Within SevenNet-l3i5 (machine-learned potential), zirconium platinum germanide (ZrPtGe) (F-43m) (uniaxially strained by -1% along [110]) is found to have an E_strain of 0.627 meV per atom and a uniaxial stress σ (positive in tension) of -0.992 GPa.

KLaS2 (R-3m) (+4.5% biaxial strain in the (0001) plane, other dimensions held) was studied in PBEsol+D3(BJ), where its E_strain equals 36.12 meV per atom and its average in-plane normal stress (+ tensile, − compressive) equals 4.596 GPa.

c-BN (uniaxially strained by -3% along [110]) was studied in PBE, where its E_strain equals 16.26 meV per atom and its uniaxial stress σ (positive in tension) equals -29.13 GPa.

rock-salt SrSe (Fm-3m) ((001)-plane biaxial strain: +1.5%) was studied in optB88-vdW, where its E_strain equals 4.693 meV per atom and its average in-plane normal stress (+ tensile, − compressive) equals 1.555 GPa.

rhombohedral perovskite KNbO₃ (uniaxially strained by +1% along [0001]) was studied in PET-OMAD-S (machine-learned potential), where its E_strain equals 0.787 meV per atom and its uniaxial stress σ (positive in tension) equals 1.931 GPa.

B3 AlAs ((111)-plane biaxial strain: +1%) was studied in PET-MAD-S 1.6+D3(BJ) (machine-learned potential), where its E_strain equals 2.288 meV per atom and its average in-plane normal stress (+ tensile, − compressive) equals 1.570 GPa.

periclase (MgO) ((110)-plane biaxial strain: +1%) was studied in PBE+D3 (remark: doubtful), where its E_strain equals 2.158 meV per atom and its average in-plane normal stress (+ tensile, − compressive) equals 3.642 GPa.

B₂PSb (R3m) ((0001)-plane biaxial strain: +3%) was studied in MACE-MPA-0+D3(BJ) (machine-learned potential), where its E_strain equals 17.23 meV per atom and its average in-plane normal stress (+ tensile, − compressive) equals 6.165 GPa.

GeSi3 (P3m1) (+1.6% biaxial strain in the (0001) plane, other dimensions held) was studied in PBEsol, where its E_strain equals 7.176 meV per atom and its average in-plane normal stress (+ tensile, − compressive) equals 3.369 GPa.

Within PBE+D4, sodium indium oxide (NaInO₂) (R-3m) (uniaxially strained by -2.25% along [0001]) is found to have an E_strain of 2.851 meV per atom and a uniaxial stress σ (positive in tension) of -2.932 GPa.

Within LDA, BeZnSeTe (P3m1) ((0001)-plane biaxial strain: -1.5%) is found to have an E_strain of 5.031 meV per atom and an average in-plane normal stress (+ tensile, − compressive) of -2.361 GPa.

zinc-blende AlP (F-43m) (+2% biaxial strain in the (001) plane, other dimensions held) was studied in rSCAN, where its E_strain equals 10.09 meV per atom and its average in-plane normal stress (+ tensile, − compressive) equals 3.794 GPa.